Calculated properties

We ran PBEsol+DMFT on a neutral Cu vacancy in PdNiCu [I4mm, no. 107] (27-atom supercell) and found that its maximum PM-phase persistent d-shell moment is 0.722 μ_B and its largest unscreened (instantaneous) d-shell local moment is 1.049 μ_B.
We ran PBEsol+DMFT on a neutral W vacancy in W₂MoCrN₄ [P6̄m2, no. 187] (32-atom supercell) and found that its maximum PM-phase persistent d-shell moment is 0.819 μ_B and its largest unscreened (instantaneous) d-shell local moment is 2.091 μ_B.
When Nb₂O₃(100) surface [C2/c, no. 15] (t_film = 8.2 Å) is calculated with PBEsol+DMFT, the maximum PM-phase persistent d-shell moment is 0.048 μ_B, the largest unscreened (instantaneous) d-shell local moment is 1.503 μ_B and the quasiparticle mass renormalization is 1.089.
We ran PBEsol+DMFT on a Br-on-Se substitution in W₃VS₇Se [P3m1, no. 156] (1-in-4 replacement) and found that its maximum PM-phase persistent d-shell moment is 0.488 μ_B and its largest unscreened (instantaneous) d-shell local moment is 1.835 μ_B.
We ran PBEsol+DMFT on MoCrAs₄ [Cm, no. 8] and found that its maximum PM-phase persistent d-shell moment is 0.637 μ_B, its largest unscreened (instantaneous) d-shell local moment is 2.079 μ_B and its quasiparticle mass renormalization is 1.418.
We ran PBEsol+DMFT on TaVMo₂S₆Se₂ [Pm, no. 6] and found that its maximum PM-phase persistent d-shell moment is 0.812 μ_B, its largest unscreened (instantaneous) d-shell local moment is 1.924 μ_B and its quasiparticle mass renormalization is 1.599.
We ran PBEsol+DMFT on a film with its surfaces parallel to the (100) planes of CrP₂ (roughly 7 angstroms thick) and found that its maximum PM-phase persistent d-shell moment is 0.391 μ_B, its largest unscreened (instantaneous) d-shell local moment is 1.940 μ_B and its quasiparticle mass renormalization is 1.328.
We ran PBEsol+DMFT on an Al-on-B substitution in YMn₂B₂ [I4/mmm, no. 139] (1-in-10 replacement) and found that its maximum PM-phase persistent d-shell moment is 1.389 μ_B and its largest unscreened (instantaneous) d-shell local moment is 2.349 μ_B.
We ran PBEsol+DMFT on ordered Ta₀.₅Nb₀.₅Au₂ [Cmmm, no. 65] and found that its maximum PM-phase persistent d-shell moment is 0.142 μ_B, its largest unscreened (instantaneous) d-shell local moment is 1.764 μ_B and its quasiparticle mass renormalization is 1.088.
We ran PBEsol+DMFT on a neutral Sc vacancy in ScCo2 [Fd-3m] (24-atom cell) and found that its maximum PM-phase persistent d-shell moment is 0.509 μ_B and its largest unscreened (instantaneous) d-shell local moment is 1.523 μ_B.
When ZrNbCo₄ [F4̄3m, no. 216] is calculated with PBEsol+DMFT, the maximum PM-phase persistent d-shell moment is 0.230 μ_B, the largest unscreened (instantaneous) d-shell local moment is 1.767 μ_B and the quasiparticle mass renormalization is 1.381.
When a Cd-on-Nb substitution in cubic BaNbO₃ (1-in-8 replacement) is calculated with PBEsol+DMFT, the maximum PM-phase persistent d-shell moment is 0.248 μ_B and the largest unscreened (instantaneous) d-shell local moment is 1.452 μ_B.
When a vanadium-on-Fe substitution in Sr₃Fe₂GaO₉ [P3̄m1, no. 164] (1-in-6 replacement) is calculated with PBEsol+DMFT, the maximum PM-phase persistent d-shell moment is 3.765 μ_B and the largest unscreened (instantaneous) d-shell local moment is 3.922 μ_B.
We ran PBEsol+DMFT on CoNi2Sb [P4/mmm] and found that its maximum PM-phase persistent d-shell moment is 0.321 μ_B and its largest unscreened (instantaneous) d-shell local moment is 1.433 μ_B.
When a F-on-O substitution (3-fold site) in Ni₅O₈ [R3̄m, no. 166] (1-in-16 replacement) is calculated with PBEsol+DMFT, the maximum PM-phase persistent d-shell moment is 1.746 μ_B and the largest unscreened (instantaneous) d-shell local moment is 1.839 μ_B.
We ran PBEsol+DMFT on a Pt-on-Ni substitution in L21 Rh₂NiSn (1-in-8 replacement) and found that its maximum PM-phase persistent d-shell moment is 0.843 μ_B and its largest unscreened (instantaneous) d-shell local moment is 1.161 μ_B.
When a film with its surfaces parallel to the (0001) planes of NbAu₄ (roughly 12 Å in thickness, corresponding to a {111} face of the cubic parent) is calculated with PBEsol+DMFT, the maximum PM-phase persistent d-shell moment is 0.143 μ_B, the largest unscreened (instantaneous) d-shell local moment is 1.750 μ_B and the quasiparticle mass renormalization is 1.073.
When the (101) surface of Mn2GeSe4 [I-42m] (15.2 Å film) is calculated with PBEsol+DMFT (remark: not the ground state), the maximum PM-phase persistent d-shell moment is 4.813 μ_B and the largest unscreened (instantaneous) d-shell local moment is 4.833 μ_B.
When a two-dimensional crystal of FeNiTe [P3̄m1, no. 164] (1 layer thick) is calculated with PBEsol+DMFT, the maximum PM-phase persistent d-shell moment is 2.370 μ_B and the largest unscreened (instantaneous) d-shell local moment is 2.637 μ_B.
We ran PBEsol+DMFT on BaIrNiAs₂(100) surface [I4̄m2, no. 119] (t_film = 4.0 Å) and found that its maximum PM-phase persistent d-shell moment is 0.068 μ_B, its largest unscreened (instantaneous) d-shell local moment is 0.989 μ_B and its quasiparticle mass renormalization is 1.072.
When Fe₂AlB₂(100) surface [P4/mbm, no. 127] (t_film = 8.3 Å) is calculated with PBEsol+DMFT, the maximum PM-phase persistent d-shell moment is 0.947 μ_B, the largest unscreened (instantaneous) d-shell local moment is 1.868 μ_B and the quasiparticle mass renormalization is 2.297.
We ran PBEsol+DMFT on MnAl [Pm-3m] and found that its maximum PM-phase persistent d-shell moment is 2.471 μ_B and its largest unscreened (instantaneous) d-shell local moment is 2.905 μ_B.
When a P-on-Ni substitution in Ni₂SiO₄ [Fd3̄m, no. 227] (1-in-8 replacement) is calculated with PBEsol+DMFT, the maximum PM-phase persistent d-shell moment is 1.892 μ_B and the largest unscreened (instantaneous) d-shell local moment is 1.925 μ_B.
When Cu₂MnSiS₄ [I4̄2m, no. 121] is calculated with PBEsol+DMFT, the maximum PM-phase persistent d-shell moment is 4.770 μ_B and the largest unscreened (instantaneous) d-shell local moment is 4.795 μ_B.
When ordered Fe₃Al₀.₅Ga₀.₅Si₂ [P6/mmm, no. 191] is calculated with PBEsol+DMFT, the maximum PM-phase persistent d-shell moment is 0.971 μ_B, the largest unscreened (instantaneous) d-shell local moment is 1.876 μ_B and the quasiparticle mass renormalization is 2.483.
When a Sb-on-vanadium substitution in 1T-VS₂ (1-in-9 replacement) is calculated with PBEsol+DMFT, the maximum PM-phase persistent d-shell moment is 0.593 μ_B and the largest unscreened (instantaneous) d-shell local moment is 1.912 μ_B.
We ran PBEsol+DMFT on a Ge-on-In substitution in HfCoPtIn [R3m, no. 160] (1-in-8 replacement) and found that its maximum PM-phase persistent d-shell moment is 1.257 μ_B and its largest unscreened (instantaneous) d-shell local moment is 1.668 μ_B.
We ran PBEsol+DMFT on a neutral Mn vacancy in CaMn₂Bi₂ [P3̄m1, no. 164] (30-atom supercell) and found that its maximum PM-phase persistent d-shell moment is 4.754 μ_B and its largest unscreened (instantaneous) d-shell local moment is 4.782 μ_B.
We ran PBEsol+DMFT on ordered FeNi₆Al₀.₅Ga₀.₅ [I4/mmm, no. 139] and found that its maximum PM-phase persistent d-shell moment is 2.500 μ_B and its largest unscreened (instantaneous) d-shell local moment is 2.744 μ_B.
We ran PBEsol+DMFT on a Co-on-Cr substitution in CrWN₂ [Cm, no. 8] (1-in-8 replacement) and found that its maximum PM-phase persistent d-shell moment is 2.646 μ_B and its largest unscreened (instantaneous) d-shell local moment is 2.976 μ_B.
When Co₃Ni₃Si₄ [Pmm2, no. 25] is calculated with PBEsol+DMFT, the maximum PM-phase persistent d-shell moment is 0.381 μ_B and the largest unscreened (instantaneous) d-shell local moment is 1.440 μ_B.
When BaVS₂O₈ [R3̄, no. 148] is calculated with PBEsol+DMFT, the maximum PM-phase persistent d-shell moment is 2.963 μ_B and the largest unscreened (instantaneous) d-shell local moment is 3.014 μ_B.